PtAg$_{3}$Cu$_{4}$ (Pmm2) (under biaxial strain of +0.75% in the (010) plane) was studied in AM05, where its electronic DOS in a window of about ±0.2 eV centered on the Fermi energy equals 0.245 states/eV per atom.